DFT results

In experiments on ZnGeN2 (Pna21) at ambient pressure, the band gap is 3.4 eV (photoluminescence). vdW-DF-cx predicts that ZnGeN2 (zinc germanium nitride) (No. 46) (at 10 GPa) has a calculated E_gap of 0.00 eV. optB88-vdW gives PbHgSe2 (No. 187) an atomic volume of 35.4 Å³/atom. DFT (LDA) gives NbBr4 (niobium tetrabromide) (No. 12) (+4.5% (100) biaxial strain, out-of-plane dimension fixed) an E_strained − E_unstrained of 20.88 meV atom⁻¹ and an average in-plane stress (σxx + σyy)/2 (tensile > 0) of 2.466 GPa. DFT-PBEsol gives TiMoN2 (P-6m2) (-3% biaxial strain in the (10-10) plane, other dimensions held) an average distance from each atom to its closest neighbor of 2.091 angstrom, a shortest Ti–neighbor distance in the first coordination shell of 2.102 angstrom and a largest Ti–ligand distance in the first coordination shell of 2.113 angstrom. DFT-r2SCAN predicts that Cu2TlSe2 (No. 139) (ε = +3% along [100], all other strain components zero) has a calculated E_gap of 0.00 eV. DFT-PBE predicts that Zr2GeSiO8 (No. 35) (with the lattice vectors of Zr2TiSiO8) has a directionally averaged hole effective mass (harmonic mean) of 2.215 m_e. Experiment gives PbSe (Fm-3m) at ambient pressure a melting point of 1354 K (congruent). DFT-PBEsol predicts that rock-salt PbSe (Fm-3m) (at 0.5 GPa) has a melting temperature Tm of 1327 K. DFT-PBEsol predicts that Cu2TaCo3 (No. 8) has a calculated E_gap of 0.00 eV. DFT-PBE predicts that TiNi2AuZn2 (No. 99) (-1.6% equibiaxial strain in (100)) has a lattice parameter c of 9.378 angstrom, a D_calc of 9.867 g/cm^3, an average distance from each atom to its closest neighbor of 2.567 angstrom, a shortest Ti–neighbor distance in the first coordination shell of 2.570 angstrom, a largest Ti–ligand distance in the first coordination shell of 3.041 angstrom and an out-of-plane strain ε⊥ for the (100) orientation of 2.876 %. WC gives CuAl3 (No. 221) (remark: doubtful) a ⟨vF⟩ of 12.79 10⁵ m/s. DFT (LDA) gives ordered In0.25Ga0.75Se (No. 156) a directionally averaged hole effective mass (harmonic mean) of 0.161 m_e. DFT-PBEsol predicts that W3Co8Al (No. 160) has a density of states N(E) averaged over approximately EF ± 0.4 eV of 1.427 states/eV per atom, a spin polarisation in the vicinity of the Fermi level of -20.59 % and a max. atomic spin moment ms of 0.827 μ_B. vdW-DF-cx gives InGa2SbBi2 (No. 156) (-0.75% equibiaxial strain in (0001)) a density of states N(E) averaged over approximately EF ± 0.2 eV of 0.069 states/eV per atom, an E_strained − E_unstrained of 0.856 meV atom⁻¹ and an average in-plane stress (σxx + σyy)/2 (tensile > 0) of -0.590 GPa. PBE+U gives Sr2TiMnO6 (No. 225) an atomic volume of 11.8 Å³/atom. DFT-PBE predicts that V2STe2 (P3m1) (-3.6% biaxial strain in the (0001) plane) (remark: doubtful) has a density of states N(E) averaged over approximately EF ± 0.4 eV of 0.621 states/eV per atom, a max. atomic spin moment ms of 0.885 μ_B and an E_strained − E_unstrained of 41.76 meV atom⁻¹. SevenNet-0 (machine-learned potential) predicts that BaCaRu2O6 (No. 121) has an atomic volume of 12.7 Å³/atom. GFN1-xTB (tight binding) gives SnSi5C6 (No. 156) (uniaxially strained by -1% along [1-100]) (remark: doubtful) an electron effective mass of 0.72 m_e. PBE+D4 gives NaLi2Bi3S6 (No. 12) (-1.5% equibiaxial strain in (010)) an electron effective mass of 0.26 m_e. DFT-PBEsol gives LiMgAlF6 (No. 149) a lowest zone-centre optic mode frequency (negative when imaginary) of 187.2 cm⁻¹, an average high-frequency dielectric constant of 2.051, a n∞ (orientational average) of 1.432 and an optical anisotropy Δn (ne − no) of -0.011. Measurements on LiNbO3 (R3c) find a smallest direct gap of 4.3 eV (single crystal, 298 K, direct transition). DFT-PBE gives LiNbO3 (P21/c) a calculated Eg^dir of 3.373 eV. DFT-PBE predicts that TiVWGe6 (P2) (+2.4% uniaxial strain along [010], other dimensions held) has a density of states N(E) averaged over approximately EF ± 0.2 eV of 0.495 states/eV per atom, an E_strained − E_unstrained of 9.024 meV atom⁻¹ and a uniaxial stress σ (positive in tension) of 7.742 GPa. In the lab, MoAl3 (phase not stated) shows a band gap of 0 eV (metallic, no gap). rev-vdW-DF2 predicts that D022 MoAl3 has a calculated E_gap of 0.00 eV. HSE06@PBE predicts that beta-germanium tetrabromide (+1.5% equibiaxial strain in (001)) has a calculated Eg^dir of 4.236 eV. PET-OMat-S (machine-learned potential) predicts that BaPb7Zn4S12 (No. 6) has an atomic volume of 25.0 Å³/atom. DFT-PBEsol gives ordered Ge0.875Si0.125 (No. 156) an atomic volume of 22.4 Å³/atom. DFT-PBE gives an ultrathin sheet of GeBiSbSe4 an ionisation energy of 5.56 eV. DFT-PBEsol predicts that ordered Ta0.5Nb0.5Co3 (No. 187) (uniaxially strained by +2.4% along [1-100]) has a density of states N(E) averaged over approximately EF ± 0.2 eV of 0.980 states/eV per atom, an E_strained − E_unstrained of 6.821 meV atom⁻¹ and a uniaxial stress σ (positive in tension) of 7.766 GPa. DFT-PBE predicts that ordered Sn0.5Ge0.5O2 (No. 65) has a heat of formation of -1.58 eV/atom. PET-MAD-S 1.6 (machine-learned potential) gives AgAlMo2O8 (No. 13) a lowest zone-centre optic mode frequency (negative when imaginary) of 59.62 cm⁻¹. DFT-PBEsol gives W2TiVO8 (No. 8) (remark: doubtful: it relaxed to a cell whose proportions differ from the given one's by over 8%) a density of states N(E) averaged over approximately EF ± 0.4 eV of 0.257 states/eV per atom. DFT-PBEsol gives B11 ZrAg (P4/nmm) (-1.5% biaxial strain in the (100) plane) a density of states N(E) averaged over approximately EF ± 0.2 eV of 0.565 states/eV per atom, a ⟨vF⟩ of 4.872 10⁵ m/s, an E_strained − E_unstrained of 3.929 meV atom⁻¹ and an average in-plane stress (σxx + σyy)/2 (tensile > 0) of -2.170 GPa. rev-vdW-DF2 gives WReS4 (No. 187) a density of states N(E) averaged over approximately EF ± 0.2 eV of 0.575 states/eV per atom, a spin polarisation in the vicinity of the Fermi level of 12.03 % and a max. atomic spin moment ms of 0.312 μ_B.